First-principles data

hybrid DFT (HSE06) gives a Ge dangling bond backed by two O and one Ge near the GeO2/Ge(001) interface (model 2) (at a depth of 1.2 Å in amorphous GeO2 from interface 1) (remark: one site in one model; a metastable level; this method missed its lab check) a thermodynamic transition level ε(+1/0) relative to the Ge valence band maximum of 0.62 eV, a trap depth below the Ge conduction band, +1/0 transition of 0.05 eV, a defect level (+1/0) above E_V of a-GeO2 of 3.86 eV, a (+1/0) charge transition level below the CBM of amorphous GeO2 of 1.33 eV, a thermodynamic transition level ε(0/-1) relative to the Ge valence band maximum of 0.38 eV and a trap depth below the Ge conduction band, 0/-1 transition of 0.28 eV.
HISS gives N≡Ge3 in place of •Ge≡Ge3 near the (001) Ge/Al2O3 interface (0.5 Å deep in Ge, interface 2, bottom Ge(001)/Al2O3 interface) (remark: one site in one model; the same calculation in HSE06 missed its lab check) a thermodynamic transition level ε(0/-1) relative to the Ge valence band maximum of 0.88 eV.